Calculated properties

- V_O–F complex near the a-HfO2/a-Al2O3 interface, 0.9 Å into the a-HfO2 from interface 1: HSE06 (remark: one site in one model; a nearby site is lower; a lower state of another sort isn't counted; not checked against measurements) Eb(F) at constant q = +1 (vs. free F atom, Eb > 0 means bound) 7.11 eV
- Al_In with added F near the a-HfO2/a-In2O3 interface, 0.3 Å into the a-In2O3 from interface 1: r2SCAN (remark: one site in one model; the passivant doesn't stay bonded at the defect; not checked against measurements) fluorine binding energy (positive when bound, relative to the free atom) for a midgap Fermi level in amorphous In2O3 2.61 eV, energy required to remove the F atom to a free atom, with the Fermi level at the CBM of amorphous In2O3 3.18 eV
- W_Ga with added F near the a-HfO2/a-InGaZnO4 interface, 1.4 Å into the a-InGaZnO4 from interface 1: HISS (remark: one site in one model; includes a wider rearrangement of the stack; not checked against measurements) Eb(F) at constant q = +2 (vs. free F atom, Eb > 0 means bound) 4.01 eV, Eb(F) at constant q = +1 (vs. free F atom, Eb > 0 means bound) 5.79 eV, E_bind of F (isolated-atom reference, positive = stable against loss of the atom), EF at the amorphous InGaZnO4 VBM 0.07 eV, fluorine binding energy (positive when bound, relative to the free atom) for a midgap Fermi level in amorphous InGaZnO4 1.84 eV, energy required to remove the F atom to a free atom, with the Fermi level at the CBM of amorphous InGaZnO4 3.67 eV
- F-decorated V_O near the interface of SiO2 on the polar faces of 4H-polytype SiC, 5.0 Å into the a-SiO2 from interface 1, (0001) Si face of 4H-SiC in contact with SiO2: HSE06 (remark: one site in one model; not checked against measurements) Eb(F) at constant q = +1 (vs. free F atom, Eb > 0 means bound) 7.47 eV, Eb(F) at constant q = 0 (vs. free F atom, Eb > 0 means bound) 4.48 eV, E_bind relative to an isolated F atom (Fermi energy at the 4H-SiC VBM, positive for exothermic binding) 6.84 eV, F removal energy referenced to the free atom at EF = (Ec + Ev)/2 of 4H-SiC (positive if bound) 5.28 eV, BE w.r.t. free F atom (positive = bound, EF at 4H-SiC CB edge) 4.51 eV
- V_O–F complex near the a-La2O3/a-SiO2 interface, 1.8 Å into the a-La2O3 from interface 1: r2SCAN (remark: one site in one model; the defect moves or rebonds away from this site; a lower structure may be missing; includes a wider rearrangement of the stack; not checked against measurements) Eb(F) at constant q = +2 (vs. free F atom, Eb > 0 means bound) 4.07 eV, fluorine binding energy (positive when bound, relative to the free atom) for a midgap Fermi level in amorphous La2O3 5.62 eV
- an O vacancy with added F near the interface of orthorhombic Hf0.5Zr0.5O2(100) on amorphous Al2O3, 0.0 Å into the amorphous Al2O3 from interface 1: r2SCAN (remark: one site in one model; a lower structure may be missing; not checked against measurements) binding energy (positive if bound) relative to a free F atom (Fermi level at the VBM of orthorhombic Hf0.5Zr0.5O2) 3.47 eV, binding energy (positive if bound) relative to a free F atom (Fermi level at mid-gap of orthorhombic Hf0.5Zr0.5O2) 5.69 eV
- an N dangling bond (backed by two Si) with added F near the interface of Si3N4 on the polar faces of Al0.25Ga0.75N, 1.8 Å into the amorphous Si3N4 from interface 2, the N face, (000-1), of Al0.25Ga0.75N against Si3N4: HSE06 (remark: one site in one model; the site was built around H, so may be tight; a lower structure may be missing; the passivant doesn't stay bonded at the defect; the defect moves or rebonds away from this site; not checked against measurements) binding energy relative to an isolated F atom with the Fermi level at midgap of Al0.25Ga0.75N (positive = bound) 2.28 eV, energy cost of removing the bound F as a free atom with EF at the conduction band edge of Al0.25Ga0.75N 4.14 eV